DFT results

Compound & Space group & Case & Functional & Theoretical max. energy gap near EF [eV] & Theoretical energy gap between occupied and unoccupied states [eV] & Total spin moment ms of the cell [Bohr magnetons] & Maximum local spin moment [Bohr magnetons] \\
\hline
AlBN2 & P3m1 & Zn substitutional on Al (Zn_Al), 1/9 substitution & HSE06 & 4.586 & 0.000 & 1 & 0.158 \\